First-principles data

Cu4ZnSi2S7 in #9 was studied in HSE06, where its energy of formation equals -0.63 eV per atom.

PtSb32O47 in #1 was studied in r2SCANh, where its energy of formation equals -1.34 eV per atom.

Within r2SCAN+rVV10, lithium tetrabromopalladate(II) in #64 is found to have an energy of formation of -1.15 eV per atom.

Within PBEsol, PbHg2Sc3Hf3N5 in #160 is found to have an energy of formation of -1.48 eV per atom.

Within HSE06, strontium oxide in #194 is found to have an energy of formation of -2.67 eV per atom. Experiment gives SrO (Fm-3m) a formation enthalpy of -590.4 kJ/mol (298 K).

Within r2SCAN+rVV10, NaMgAl2SbTe3 in #8 is found to have an energy of formation of -0.66 eV per atom.

Rh6PdHg3Ga6 in #123 was studied in r2SCAN, where its energy of formation equals -0.52 eV per atom.

Within r2SCAN+rVV10, Zn5TeS6 in #15 is found to have an energy of formation of -0.77 eV per atom.